Computed values

ordered CrAs0.5Sb0.5 [Pmn21], (100) face, film thickness 7.3 Å | DFT-LDA | DOS within ~0.2 eV of EF 0.695 states/eV per atom | spin polarisation in the vicinity of the Fermi level 47.46 % | maximum site-projected spin moment 3.489 Bohr magnetons
ZnSnSb2 [I-42d], (110) face, film thickness 4.4 Å | AM05 | surface energy σ 0.44 J/m²
WMo2 [Fmmm] | r²SCAN | DOS within ~0.2 eV of EF 0.529 states/eV per atom | ⟨vF⟩ 7.439 10⁵ m/s
In3GaSe3S, lead substitutional on indium (next to 1 In and 3 Se) in a sheet, doped with 16.7% lead | r2SCAN+rVV10 (remark: doubtful) | WF 4.50 eV